zinc-blende InAs (space group F-43m) | HSE06 | computed E_g: 0.40 eV [measured: band gap 0.36 eV (cubic, 300 K)]
ordered Ta0.5Nb0.5Mo2 (space group F-43m) | PBEsol | mass per unit volume: 10.90 g/cm^3 | mean NN distance: 2.757 angstrom | a: 7.373 angstrom | ⟨d_NN⟩ (Mo site, 6-fold coordination): 2.607 angstrom